Simulation summary

Compound & Symmetry & Theory & VB1–VB2 splitting [eV] \\
\hline
K2HgBrCl3 & No. 166 & r2SCAN+rVV10 & 0.00 \\
C16H6O8Zn2 & No. 15 & r2SCAN+rVV10 & 0.00 \\
NaInTeS & No. 9 & r2SCAN+rVV10 & 0.33 \\
TlTiO(PO4) & No. 52 & r²SCAN & 0.04 \\
PrEr3S6 & P21/m & r²SCAN & 0.32 \\
NaCeBrCl4 & No. 12 & r2SCAN+rVV10 & 0.04 \\
CsKCdBr4 & No. 11 & r2SCAN+rVV10 & 0.00 \\
C6H16O4SSn & No. 2 & r2SCAN+rVV10 & 0.04 \\
CsTl2GaF6 & R-3m & r²SCAN & 0.00 \\
SrLa2ThN4 & Fmm2 & r²SCAN & 0.00 \\
Rb2AgLuF6 & I4/m & r²SCAN & 0.01 \\
BaSrSiSe4 & P21/m & r2SCAN+rVV10 & 0.09 \\
Rb2Cd2Se2S & No. 12 & r2SCAN+rVV10 & 0.16 \\
Sr2CdSnCl8 & P2/m & r2SCAN+rVV10 & 1.30 \\
C15H16N2O3S & No. 2 & r2SCAN+rVV10 & 0.13 \\
C28H22Br4O4 & No. 2 & r2SCAN+rVV10 & 0.27 \\
C13H9NOS & No. 4 & r2SCAN+rVV10 & 0.00 \\
ferroelectric colemanite (CaB3O4(OH)3·H2O) & - & r²SCAN & 0.00 \\
Y2P4O13 & No. 20 & r²SCAN & 0.00 \\
Au2B2Se3S & C2 & r²SCAN & 0.46 \\
Ra2ZrTiO6 & Fm-3m & r²SCAN & 0.00 \\
KRhSnO4 & No. 74 & r²SCAN & 0.03 \\
LaAcCrN4 & P21/m & r²SCAN & 0.00 \\
CsLuSe2 & No. 166 & r2SCAN+rVV10 & 0.00 \\
C7H9N3S & No. 14 & r2SCAN+rVV10 & 0.00 \\
La3InTe6 & Cmc21 & r2SCAN+rVV10 & 0.13 \\
PbZn2F6 & P-31m & r²SCAN & 0.70 \\
K4UO5 & No. 2 & r²SCAN & 0.00 \\
ZnC4N2S4O8F12 & No. 14 & r2SCAN+rVV10 & 0.00 \\
Ba2AlPaS6 & Fm-3m & r2SCAN+rVV10 & 0.00 \\
Ba2AgSbO6 & I4/m & r²SCAN & 0.00 \\
K2Bi8Se13 & No. 12 & r2SCAN+rVV10 & 0.01 \\